Calculated properties

Calculations on O2 adsorbed on Ru(0001) precovered with 1.9 (EtCp) per nm² (1.59 nm² cell) with rev-vdW-DF2 (remark: an adsorbed state may be short-lived) yield a total net Bader charge summed over the adsorbate atoms of -1.00 e, a change in surface work function after adsorption of 0.05 eV and a harmonic ν_max of the adsorbate of 559 cm-1.